Calculated properties

compound; case; theory; remark; result
amorphous SiO2 with an areal fluorine density of 4.1 atoms/nm²; etch step (*O)3SiF + CHF3(g) → (*O)2SiF2 + *OCHF2 (CHF3 breaking the Si-O back bond), reacting Si: initial d(Si-F) = 1.56 Å, d(Si-O) = 1.61, 1.62, 1.64 Å, 1.64 Å bond broken, 1.45 nm² supercell; r²SCAN+rVV10; "one patch of a glass that a learned potential made; one site of one small amorphous model; the surface is metastable, as it has a lower form; charges from the smooth valence density"; "net charge of the gas-derived atoms at the transition state from Bader analysis -0.05 e; total Bader charge Q of the gas-derived atoms in the adsorbed-product structure -0.25 e"
ZrO2(-111) (monoclinic), fluorinated, 18.0 F per nm²; etch step HF(g) → F (on 1 Zr) + H (on 1 O), with the surface's Zr-F and Zr-F formed, and O-Zr and Zr-F parted (HF splitting its H-F bond, starting over Zr and O), 1.33 nm² supercell; r²SCAN+rVV10; "the saddle covers only a later part of the step; the surface is metastable, as it has a lower form; charges from the smooth valence density"; net charge of the gas-derived atoms at the transition state from Bader analysis -0.01 e
clean GaP(110) surface; "reaction In(CH3)3(g) → In(CH3)2* + CH3* (dissociative adsorption; In(CH3)2 goes to the P atom and CH3 to the Ga atom) at two bonded surface atoms (bare Ga and bare P), 1.25 nm² surface cell"; r²SCAN+rVV10; charges from the smooth valence density; Bader net charge of the atoms supplied by the gas, with the products adsorbed 0.06 e
monolayer MoS2, with one top S in 16 missing; etch step CH3Cl(g) → CH3 (near the surface, with no covalent bond to it) + Cl (on 3 Mo) (CH3Cl breaking its C-Cl bond), 1.40 nm² cell; r²SCAN+rVV10; charges from the smooth valence density; "net charge of the gas-derived atoms at the transition state from Bader analysis -0.33 e; total Bader charge Q of the gas-derived atoms in the adsorbed-product structure -0.52 e"